Calculated properties

NaCaP (P4/nmm, tetragonal) by PET-MAD-S 1.6 (machine-learned potential) → volume 23 A^3/atom
Cd2SnGeN4 (I-4, tetragonal) by DFT-PBEsol → second-order elastic constant C33 172.2 GPa, second-order elastic constant C44 85.49 GPa, Hill-averaged Poisson ratio 0.322, isotropic aggregate VP 5.648 km s⁻¹, transverse elastic wave velocity in the polycrystal 2.897 km s⁻¹, Debye temperature derived from elastic moduli 399.2 K
Ra3CaO4 (Cmmm) by DFT-PBEsol → average electron effective mass 0.51 mₑ
MoIr (Amm2) by DFT (r2SCAN) → ρ(300 K) 34 micro-ohm cm
KInS2 (R3m, rhombohedral) by DFT (LDA) → directionally averaged hole effective mass (harmonic mean) 0.781 mₑ
LaAuGa6 (P4/mmm), at 20 GPa by DFT (r2SCAN) → electronic density of states near the Fermi level (within about 0.2 eV) 0.236 states/eV per atom
K2NiF4-type calcium orthosilicate, +2% biaxial strain in the (100) plane by hybrid DFT (HSE06) → calculated band gap 6.1 eV
MgIn2GeO6 (R3, rhombohedral) by TASK → average electron effective mass 0.30 mₑ
AlGeS (R-3m, rhombohedral) by r²SCAN+D3(BJ) → volume 22 A^3/atom
CaYAgZn (F-43m) by PET-MAD-S 1.6 (machine-learned potential) → volume 24 A^3/atom
alpha-elemental boron (R-3m, rhombohedral), -0.75% uniaxial strain along [11-20] by hybrid DFT (HSE06) → calculated band gap 2.1 eV [experiment: unstrained B (β (rhombohedral), R-3m): band gap 1.6 eV]
BaNiAs (P-6m2) by r²SCAN-L → heat of formation -0.8 eV/atom
AgCuSb (F-43m, cubic) by DFT (r2SCAN) → electronic density of states near the Fermi level (within about 0.2 eV) 0.350 states/eV per atom, mean Fermi speed 9.581 10⁵ m/s
SrAl2Se4 (I422) by PET-OMat-S+D3(BJ) (machine-learned potential) → second-order elastic constant C44 24.81 GPa, Hill-averaged Poisson ratio 0.233, isotropic aggregate VP 3.929 km s⁻¹, transverse elastic wave velocity in the polycrystal 2.317 km s⁻¹, Debye temperature derived from elastic moduli 258.0 K
W3Mo3Al2C4 (P3m1, trigonal) by DFT (LDA) → calculated band gap 0.0 eV
H2Ba2SOI2 (Cm, monoclinic) by rev-vdW-DF2 → average electron effective mass 0.82 mₑ
CdHg2Zn2Se5 (R3m, rhombohedral), +1.2% biaxial strain in the (0001) plane by DFT-PBEsol → volume 26 A^3/atom
RuZn2 (P4/mmm) by DFT (r2SCAN) → volume 17 A^3/atom
rutile vanadium(IV) oxide (P42/mnm, tetragonal) by DFT-PBEsol (remark: without LO-TO splitting) → highest phonon wavenumber at q = 0 (without LO–TO splitting) 696 cm^-1 [experiment: VO2 (low-temperature phase, P21/c): highest zone-centre phonon 710 cm⁻¹ (infrared-active, E perpendicular to a_m, infrared spectroscopy)]
AgTaO3 (Pm-3m) by r²SCAN+D3(BJ) → lowest zone-centre optic mode frequency (negative when imaginary) 32.83 cm^-1, orientationally averaged electronic relative permittivity εr,∞ 5.772, long-wavelength index of refraction (isotropic average) 2.402, linear birefringence (e-ray index minus o-ray index) 0.000
HgAlAsSe (R3m, rhombohedral) by SevenNet-0+D3(BJ) (machine-learned potential) → heat of formation -0.3 eV/atom
CuAl2-type Ta2Ni, +2% biaxial strain in the (100) plane by SevenNet-l3i5 (machine-learned potential) → energy relative to the unstrained structure 7.050 meV atom⁻¹, average in-plane stress (σxx + σyy)/2 (tensile > 0) 3.491 GPa
InGa4P5 (R3m, rhombohedral) by PET-OMat-S (machine-learned potential) → second-order elastic constant C44 39.21 GPa, Hill-averaged Poisson ratio 0.245, empirically estimated Vickers hardness 6.613 GPa, isotropic aggregate VP 5.590 km s⁻¹, transverse elastic wave velocity in the polycrystal 3.249 km s⁻¹, Debye temperature derived from elastic moduli 383.3 K
magnesium metasilicate post-perovskite, +3.38% shear strain between [010] and [100] by PET-OMat-S (machine-learned potential) → energy relative to the unstrained structure 1.727 meV atom⁻¹, shear stress 1.954 GPa